With PBEsol (partly with r2SCAN force constants) + T-matrix and Boltzmann transport, we obtain for aluminum vacancies in alpha-aluminum oxide [R-3c, #167] (charge -3, no free-carrier scattering, 1e20 defects/cm³) (remark: the same calculation in r2SCAN missed its lab check on dopants that give free carriers; the defect's scattering is probably a little low; the change in the bonds probably reaches beyond the atoms calculated; a lower structure may have been missed; this charge state may not be the stable one) a mode-averaged phonon-defect scattering rate at ν = 2 THz of 1.3 ns⁻¹, a mode-averaged phonon-defect scattering rate at ν = 3 THz of 6.5 ns⁻¹, a mode-averaged phonon-defect scattering rate at ν = 4 THz of 22 ns⁻¹, a mode-averaged phonon-defect scattering rate at ν = 6 THz of 160 ns⁻¹, a mode-averaged phonon-defect scattering rate at ν = 8 THz of 180 ns⁻¹ and a mode-averaged phonon-defect scattering rate at ν = 12 THz of 230 ns⁻¹.
With HSE06 (partly with r2SCAN force constants) + T-matrix and Boltzmann transport, we obtain for the point defect Ta_B in zincblende boron nitride (neutral, 2 unpaired electrons, 1e20 defects/cm³) (remark: the same calculation in r2SCAN missed its lab check; leaves out scattering by the defect's spin or reorientation; the force constants are rough) a mode-averaged phonon-defect scattering rate at ν = 3 THz of 61 ns⁻¹, a mode-averaged phonon-defect scattering rate at ν = 4 THz of 19 ns⁻¹, a mode-averaged phonon-defect scattering rate at ν = 6 THz of 22 ns⁻¹, a mode-averaged phonon-defect scattering rate at ν = 8 THz of 39 ns⁻¹, a mode-averaged phonon-defect scattering rate at ν = 12 THz of 100 ns⁻¹ and a mode-averaged phonon-defect scattering rate at ν = 16 THz of 130 ns⁻¹.
Calculations on the point defect Ca_Zn in wurtzite zinc oxide [P6_3mc, #186] (neutral, 1e20 defects/cm³) with HSE06 (partly with r2SCAN force constants) + T-matrix and Boltzmann transport (remark: the same calculation in r2SCAN missed its lab check; the longest shear waves are probably too slow) yield a mode-averaged phonon-defect scattering rate at ν = 0.5 THz of 0.052 ns⁻¹ and a mode-averaged phonon-defect scattering rate at ν = 1 THz of 0.61 ns⁻¹.
Calculations on the point defect Cu_i in zincblende boron phosphide [F-43m, #216] (charge +1, no free-carrier scattering, 1e20 defects/cm³) with HSE06 (partly with r2SCAN force constants) + T-matrix and Boltzmann transport (remark: the same calculation in r2SCAN missed its lab check on dopants that give free carriers) yield a mode-averaged phonon-defect scattering rate at ν = 1.5 THz of 0.23 ns⁻¹, a mode-averaged phonon-defect scattering rate at ν = 2 THz of 0.98 ns⁻¹, a mode-averaged phonon-defect scattering rate at ν = 3 THz of 16 ns⁻¹, a mode-averaged phonon-defect scattering rate at ν = 4 THz of 590 ns⁻¹, a mode-averaged phonon-defect scattering rate at ν = 6 THz of 43 ns⁻¹ and a mode-averaged phonon-defect scattering rate at ν = 8 THz of 56 ns⁻¹.
With HSE06 (partly with r2SCAN force constants) + T-matrix and Boltzmann transport, we obtain for O on As's site in zinc-blende AlAs [F-43m] (charge +1, O relaxed off the site, no free-carrier scattering, 1e20 defects/cm³) (remark: the same calculation in r2SCAN missed its lab check on dopants that give free carriers; the defect's scattering is probably a little low) a mode-averaged phonon-defect scattering rate at ν = 0.5 THz of 0.039 ns⁻¹, a mode-averaged phonon-defect scattering rate at ν = 1 THz of 0.74 ns⁻¹, a mode-averaged phonon-defect scattering rate at ν = 1.5 THz of 5.1 ns⁻¹, a mode-averaged phonon-defect scattering rate at ν = 2 THz of 29 ns⁻¹, a mode-averaged phonon-defect scattering rate at ν = 3 THz of 78 ns⁻¹ and a mode-averaged phonon-defect scattering rate at ν = 4 THz of 110 ns⁻¹.
With r2SCAN + T-matrix and Boltzmann transport, we obtain for Zr on Sn's site in rutile SnO2 [P42/mnm] (neutral, 1e20 defects/cm³) (remark: this method missed its lab check) a mode-averaged phonon-defect scattering rate at ν = 1.5 THz of 0.20 ns⁻¹, a mode-averaged phonon-defect scattering rate at ν = 2 THz of 0.86 ns⁻¹, a mode-averaged phonon-defect scattering rate at ν = 3 THz of 40 ns⁻¹, a mode-averaged phonon-defect scattering rate at ν = 4 THz of 18 ns⁻¹, a mode-averaged phonon-defect scattering rate at ν = 6 THz of 13 ns⁻¹ and a mode-averaged phonon-defect scattering rate at ν = 8 THz of 22 ns⁻¹.
Calculations on Au on Al's site in wurtzite AlN [P63mc] (charge -2, no free-carrier scattering, 1e20 defects/cm³) with PBEsol (partly with r2SCAN force constants) + T-matrix and Boltzmann transport (remark: the same calculation in r2SCAN missed its lab check on dopants that give free carriers; the defect's scattering is probably a little low; from a small supercell, whose images affect the defect strongly; rough, as an atom is too loosely held to be harmonic) yield a mode-averaged phonon-defect scattering rate at ν = 2 THz of 320 ns⁻¹, a mode-averaged phonon-defect scattering rate at ν = 3 THz of 19 ns⁻¹, a mode-averaged phonon-defect scattering rate at ν = 4 THz of 24 ns⁻¹, a mode-averaged phonon-defect scattering rate at ν = 6 THz of 110 ns⁻¹, a mode-averaged phonon-defect scattering rate at ν = 8 THz of 160 ns⁻¹ and a mode-averaged phonon-defect scattering rate at ν = 12 THz of 160 ns⁻¹.
Calculations on Ge on Si's site in β-Si3N4 [P63/m] (charge -2, Ge relaxed off the site, like an interstitial beside a vacancy, no free-carrier scattering, 1e20 defects/cm³) with r2SCAN + T-matrix and Boltzmann transport (remark: this method missed its lab check on dopants that give free carriers; the defect's scattering is probably a little low; this method makes the pure crystal's conductivity far too high) yield a mode-averaged phonon-defect scattering rate at ν = 2 THz of 1.2 ns⁻¹, a mode-averaged phonon-defect scattering rate at ν = 3 THz of 13 ns⁻¹, a mode-averaged phonon-defect scattering rate at ν = 4 THz of 170 ns⁻¹, a mode-averaged phonon-defect scattering rate at ν = 6 THz of 140 ns⁻¹, a mode-averaged phonon-defect scattering rate at ν = 8 THz of 180 ns⁻¹ and a mode-averaged phonon-defect scattering rate at ν = 12 THz of 150 ns⁻¹.
Calculations on the point defect Fe_C in 3C-silicon carbide [F-43m, #216] (neutral, Fe relaxed off the site, like an interstitial beside a vacancy, 1e20 defects/cm³) with PBEsol (partly with r2SCAN force constants) + T-matrix and Boltzmann transport (remark: the same calculation in r2SCAN missed its lab check; from a small supercell, whose images affect the defect strongly; rough, as a distortion around the defect is nearly unstable) yield a mode-averaged phonon-defect scattering rate at ν = 2 THz of 9.1 ns⁻¹, a mode-averaged phonon-defect scattering rate at ν = 3 THz of 40 ns⁻¹, a mode-averaged phonon-defect scattering rate at ν = 4 THz of 17 ns⁻¹, a mode-averaged phonon-defect scattering rate at ν = 6 THz of 170 ns⁻¹, a mode-averaged phonon-defect scattering rate at ν = 8 THz of 160 ns⁻¹ and a mode-averaged phonon-defect scattering rate at ν = 12 THz of 150 ns⁻¹.
With r2SCAN + T-matrix and Boltzmann transport, we obtain for the point defect Ni_Ga in beta-gallium(III) oxide [C2/m, #12] (octahedral Ga site, charge -1, 2 unpaired electrons, no free-carrier scattering, 1e20 defects/cm³) (remark: this method missed its lab check on dopants that give free carriers; the defect's scattering is probably a little low; leaves out scattering by the defect's spin or reorientation) a mode-averaged phonon-defect scattering rate at ν = 1.5 THz of 0.21 ns⁻¹, a mode-averaged phonon-defect scattering rate at ν = 2 THz of 0.75 ns⁻¹, a mode-averaged phonon-defect scattering rate at ν = 3 THz of 3.4 ns⁻¹, a mode-averaged phonon-defect scattering rate at ν = 4 THz of 15 ns⁻¹ and a mode-averaged phonon-defect scattering rate at ν = 6 THz of 28 ns⁻¹.
With PBEsol (partly with r2SCAN force constants) + T-matrix and Boltzmann transport, we obtain for O on As's site in zinc-blende GaAs [F-43m] (charge +1, no free-carrier scattering, 1e20 defects/cm³) (remark: the same calculation in r2SCAN missed its lab check on dopants that give free carriers; the defect's scattering is probably a little low) a mode-averaged phonon-defect scattering rate at ν = 0.5 THz of 0.15 ns⁻¹, a mode-averaged phonon-defect scattering rate at ν = 1 THz of 4.2 ns⁻¹, a mode-averaged phonon-defect scattering rate at ν = 1.5 THz of 52 ns⁻¹, a mode-averaged phonon-defect scattering rate at ν = 2 THz of 49 ns⁻¹, a mode-averaged phonon-defect scattering rate at ν = 3 THz of 66 ns⁻¹ and a mode-averaged phonon-defect scattering rate at ν = 4 THz of 24 ns⁻¹.
With PBEsol (partly with r2SCAN force constants) + T-matrix and Boltzmann transport, we obtain for Ni on Mg's site in MgO [Fm-3m] (neutral, 2 unpaired electrons, 1e20 defects/cm³) (remark: the same calculation in r2SCAN missed its lab check; leaves out scattering by the defect's spin or reorientation) a mode-averaged phonon-defect scattering rate at ν = 2 THz of 0.26 ns⁻¹, a mode-averaged phonon-defect scattering rate at ν = 3 THz of 1.7 ns⁻¹, a mode-averaged phonon-defect scattering rate at ν = 4 THz of 8.5 ns⁻¹, a mode-averaged phonon-defect scattering rate at ν = 6 THz of 130 ns⁻¹, a mode-averaged phonon-defect scattering rate at ν = 8 THz of 41 ns⁻¹ and a mode-averaged phonon-defect scattering rate at ν = 12 THz of 40 ns⁻¹.
Calculations on the point defect F_C in cubic diamond (carbon) (charge +1, no free-carrier scattering, 1e20 defects/cm³) with PBEsol (partly with r2SCAN force constants) + T-matrix and Boltzmann transport (remark: the same calculation in r2SCAN missed its lab check on dopants that give free carriers; from a small supercell, whose images affect the defect strongly) yield a mode-averaged phonon-defect scattering rate at ν = 4 THz of 0.73 ns⁻¹, a mode-averaged phonon-defect scattering rate at ν = 6 THz of 54 ns⁻¹, a mode-averaged phonon-defect scattering rate at ν = 8 THz of 100 ns⁻¹, a mode-averaged phonon-defect scattering rate at ν = 12 THz of 42 ns⁻¹, a mode-averaged phonon-defect scattering rate at ν = 16 THz of 110 ns⁻¹ and a mode-averaged phonon-defect scattering rate at ν = 24 THz of 93 ns⁻¹.
With r2SCAN + T-matrix and Boltzmann transport, we obtain for interstitial Mg in zinc-blende GeSi [F-43m] (ordered model, charge +2, no free-carrier scattering, 1e20 defects/cm³) (remark: this method missed its lab check on dopants that give free carriers; the real, disordered material conducts heat much less well) a mode-averaged phonon-defect scattering rate at ν = 0.5 THz of 0.0026 ns⁻¹, a mode-averaged phonon-defect scattering rate at ν = 1 THz of 0.052 ns⁻¹, a mode-averaged phonon-defect scattering rate at ν = 1.5 THz of 0.36 ns⁻¹, a mode-averaged phonon-defect scattering rate at ν = 2 THz of 1.8 ns⁻¹, a mode-averaged phonon-defect scattering rate at ν = 3 THz of 27 ns⁻¹ and a mode-averaged phonon-defect scattering rate at ν = 4 THz of 54 ns⁻¹.
Calculations on the point defect Mg_i in c-boron arsenide (charge +2, no free-carrier scattering, 1e20 defects/cm³) with r2SCAN + T-matrix and Boltzmann transport (remark: this method missed its lab check on dopants that give free carriers) yield a mode-averaged phonon-defect scattering rate at ν = 1.5 THz of 0.13 ns⁻¹, a mode-averaged phonon-defect scattering rate at ν = 2 THz of 0.46 ns⁻¹, a mode-averaged phonon-defect scattering rate at ν = 3 THz of 3.2 ns⁻¹, a mode-averaged phonon-defect scattering rate at ν = 4 THz of 18 ns⁻¹, a mode-averaged phonon-defect scattering rate at ν = 6 THz of 96 ns⁻¹ and a mode-averaged phonon-defect scattering rate at ν = 8 THz of 88 ns⁻¹.
With r2SCAN + T-matrix and Boltzmann transport, we obtain for the point defect Se_Ge in alpha-germanium (charge +1, 1 unpaired electron, no free-carrier scattering, 1e20 defects/cm³) (remark: this method missed its lab check on dopants that give free carriers; leaves out scattering by the defect's spin or reorientation; sensitive to a small gap between the defect's levels) a mode-averaged phonon-defect scattering rate at ν = 0.5 THz of 0.098 ns⁻¹, a mode-averaged phonon-defect scattering rate at ν = 1 THz of 1.9 ns⁻¹, a mode-averaged phonon-defect scattering rate at ν = 1.5 THz of 17 ns⁻¹, a mode-averaged phonon-defect scattering rate at ν = 2 THz of 68 ns⁻¹, a mode-averaged phonon-defect scattering rate at ν = 3 THz of 29 ns⁻¹ and a mode-averaged phonon-defect scattering rate at ν = 4 THz of 43 ns⁻¹.
With PBEsol (partly with r2SCAN force constants) + T-matrix and Boltzmann transport, we obtain for the point defect C_O in monoclinic hafnia (threefold O site, charge -2, no free-carrier scattering, 1e20 defects/cm³) (remark: the same calculation in r2SCAN missed its lab check on dopants that give free carriers; the defect's scattering is probably a little low; the host's anharmonic force constants fit less well than usual) a mode-averaged phonon-defect scattering rate at ν = 1.5 THz of 4.5 ns⁻¹, a mode-averaged phonon-defect scattering rate at ν = 2 THz of 28 ns⁻¹, a mode-averaged phonon-defect scattering rate at ν = 3 THz of 65 ns⁻¹, a mode-averaged phonon-defect scattering rate at ν = 4 THz of 52 ns⁻¹, a mode-averaged phonon-defect scattering rate at ν = 6 THz of 75 ns⁻¹ and a mode-averaged phonon-defect scattering rate at ν = 8 THz of 110 ns⁻¹.